Computed values

At the HISS level, V_O–2H complex near the interface of a-HfO2 on a-In2O3 (0.0 Å into the a-HfO2 from interface 1) (remark: one site in one model; shallow levels aren't counted; the passivant doesn't stay bonded at the defect; a nearby site is lower; a lower state of another sort isn't counted; its depth differs with its charge) shows a q(E_F = E_VBM), a-In2O3 of 4 e and an equilibrium defect charge in the n-type limit, E_F = E_C of amorphous In2O3 of 2 e.